Simulation summary

HSE06-D3//r2SCAN+rVV10 gives HNMe2 adsorbed on bare 4H-SiC(11-20) (coverage 0.93 per nm², intact) (remark: the same calculation in r2SCAN+rVV10 missed its lab check) an adsorption energy (negative if bound) of -2.45 eV.
r2SCAN on r2SCAN+rVV10 geometries predicts that an O atom (in Cl2OW; bonded to W, and to Si and Co of the surface) of reacted WOCl4 (split into Cl2OW (on Co and Si), Cl (on Si) and Cl (on Co and Si)) on bare CoSi2(111), ending in a Si-Co-Si trilayer (coverage 0.91 per nm²) (remark: other products may be lower) has an atoms-in-molecules (AIM) charge on O in the ground state of -1.35 e, a Bader charge on O in the core-hole state, including the charge of the hole of -0.87 e and an adsorbate's uptake of Bader electrons in response to core ionisation (overstates the charge transfer) of 0.72.